A free-standing 2D crystal of Re$_2$SSe$_3$ (P$\bar{1}$, No. 2) (2 layers thick) was studied in optB88-vdW, where its theoretical direct gap E$_g$,dir equals 1.290 eV. Within DFT (PBEsol), LiCuAg$_2$ZrSe$_4$ (P$\bar{4}$2m, No. 111) is found to have a hole effective mass (harmonic mean over directions) of 0.696 mₑ. Neutral interstitial boron in Ta$_2$CrPd$_9$ (P4/mmm, No. 123) (24-atom simulation cell) was studied in DFT (PBEsol) (remark: doubtful: the result may have an error that comes from the set-up or the analysis), where its largest on-site spin moment equals 2.904 μB. Within MS1, the (010) face of Pb$_4$Cd$_2$S$_3$Se$_3$ (C2/m, No. 12) (d$_{slab}$ = 12.4 Å) is found to have an ionization potential (IP) of 4.66 eV. Within PET-OMat-S (machine-learned potential), the (110) face of Ti$_3$WNi$_2$ (P4/mmm, No. 123) (d$_{slab}$ = 8.7 Å) is found to have a surface energy per unit area of 2.03 J/m2. A sheet of WSeTe (Pmmn) (1 layer) was studied in PET-OMat-S (machine-learned potential) (remark: doubtful: it includes the strain energy of another functional's geometry), where its E$_{form}$ equals -0.30 eV per atom. A neutral In vacancy in Ba5Pt2In (Fmmm) (32-atom cell, from the pure elements) was studied in r²SCAN+rVV10, where its E$_{form}$ equals 1.73 eV. The (10$\bar{1}$0) face of U$_2$Ni$_3$Al (P6$_3$/mmc, No. 194) (d$_{slab}$ = 8.9 Å) was studied in SevenNet-0 (machine-learned potential), where its surface energy per unit area equals 1.50 J/m2. Within r2SCAN meta-GGA, niobium replacing scandium in Sc$_2$RuPd (P4/mmm, No. 123) (1-in-16 replacement) is found to have a unit cell dimension a of 3.252 Å, a c-axis lattice parameter of 6.417 Å, a mean dopant–neighbour distance over the 14 closest atoms of 2.965 Å and a volume change per atom of -0.165 %. Within DFT (PBEsol), the (001) face of AgGaOS (P2$_1$/c, No. 14) (d$_{slab}$ = 11.6 Å) is found to have an E$_{vac}$ − E$_{CBM}$ of 4.58 eV. Within HSE06 hybrid DFT, the (110) surface of Ba4P2O (Cmce) (13.0 Å film) is found to have an ionization potential (IP) of 2.64 eV. Within MACE-MPA-0 (machine-learned potential), the (110) face of TaPt (P4/mmm, No. 123) (d$_{slab}$ = 17.8 Å) is found to have a surface energy per unit area of 2.43 J/m2. Within r2SCAN meta-GGA, a neutral aluminum monovacancy (next to 3 As and 1 Sb) in Al$_6$As$_5$Sb (C222, No. 21) (24-atom simulation cell) is found to have an average outward relaxation of the first-neighbor shell around the defect of -0.104 Å and a maximum atomic displacement in the host lattice of 0.439 Å. Within HISS, the (100) face of RhCo$_2$Pt (I$\bar{4}$m2, No. 119) (d$_{slab}$ = 3.7 Å) is found to have a density of states N(E) averaged over approximately E$_F$ ± 0.2 eV of 0.263 states/eV per atom, a spin polarization near the Fermi level of -6.14 % and a largest on-site spin moment of 2.519 μB. Within HSE06 hybrid DFT, a neutral Cu interstitial in SrZn2F6 (C2/m) (36-atom cell, from the pure elements) (remark: doubtful: it includes the strain energy of another functional's geometry) is found to have an E$_{form}$ of 4.03 eV. The (11-20) surface of millerite (NiS) (R3m) (14.1 Å film) was studied in r2SCAN meta-GGA, where its surface energy per unit area equals 0.66 J/m2. Bromine replacing oxygen in cubic antiperovskite Ba$_3$SnO (1-in-8 replacement) was studied in DFT (PBEsol) (remark: doubtful), where its net magnetic moment of the simulation cell (spin only) equals 0.351 μB and its largest on-site spin moment equals 0.007 μB. The (100) face of LiAuS$_2$ (C2/m, No. 12) (d$_{slab}$ = 6.7 Å) was studied in AM05, where its theoretical direct gap E$_g$,dir equals 1.100 eV. The (001) face of IrSbTe (P2$_1$3, No. 198) (d$_{slab}$ = 9.6 Å) was studied in N12-SX, where its theoretical direct gap E$_g$,dir equals 0.850 eV. A free-standing 2D crystal of MgTe (R$\bar{3}$m, No. 166) (4 layers thick) was studied in PBEsol+D3(BJ), where its theoretical bandgap energy equals 2.24 eV. In the lab, bulk MgTe (phase not stated) shows a band gap of 3.5 eV (approximate value). A neutral Sn vacancy (site 3 of 6) in Sn2GeSi (Pm) (24-atom cell) was studied in r2SCAN meta-GGA, where its average outward relaxation of the first-neighbor shell around the defect equals -0.246 Å and its maximum atomic displacement in the host lattice equals 0.493 Å. Phosphorus replacing sulfur (site 1 of 2) in Ge$_5$S$_2$SeTe$_2$ (Cm, No. 8) (doped with 10% phosphorus) was studied in DFT (PBEsol), where its theoretical electronic gap between occupied and empty levels equals 0.000 eV. The (010) face of Hf$_2$Ni$_2$GaBi (I$\bar{4}$2d, No. 122) (d$_{slab}$ = 8.5 Å) was studied in PET-OMat-S (machine-learned potential), where its surface energy per unit area equals 1.55 J/m2. Copper replacing magnesium in Mg$_2$AuIn (P4/mmm, No. 123) (1-in-16 replacement) was studied in HSE06 hybrid DFT, where its substitution energy equals 0.77 eV. Within DFT (PBEsol), BaTiS$_4$ (C2/c, No. 15) is found to have a polycrystalline shear modulus in the Voigt-Reuss-Hill approximation of 12.54 GPa, a VRH-averaged elastic modulus E of 33.66 GPa, a Voigt-Reuss-Hill Poisson ratio ν$_{VRH}$ of 0.342, an aggregate compressional wave velocity V$_P$ of 4.009 km s⁻¹ and an aggregate shear-wave velocity V$_S$ of 1.966 km s⁻¹. Within HSE06 hybrid DFT, the (010) face of In$_3$GaP$_3$Sb (Amm2, No. 38) (d$_{slab}$ = 16.7 Å) is found to have an E$_{vac}$ − E$_{CBM}$ of 4.10 eV. Within N12, Hf4Pt4AlInSb2 (I-4) is found to have a theoretical bandgap energy of 0.89 eV. Hf$_2$InC MAX phase was studied in PET-OMat-S (machine-learned potential), where its cell volume per atom equals 17.8 Å^3/atom. The (010) surface of Sc3Ag2Ga4 (C2/m) (8.8 Å film) was studied in HSE06 hybrid DFT, where its density of states N(E) averaged over approximately E$_F$ ± 0.2 eV equals 0.303 states/eV per atom. A neutral germanium monovacancy (site 2 of 2) in LuGe$_2$TaO$_8$ (I$\bar{4}$, No. 82) (vs. pure elements, 24 atoms/cell) was studied in HSE06 hybrid DFT, where its E$_{form}$ equals 11.07 eV. Y$_4$Co$_4$InGa (C2, No. 5) was studied in DFT (PBEsol), where its E$_{form}$ equals -0.37 eV per atom. Within r²SCAN+rVV10, the (100) surface of Ti2Pt3Zn (C2/m) (12.3 Å film) (remark: doubtful: it includes the strain energy of another functional's geometry) is found to have a surface energy per unit area of 2.27 J/m2.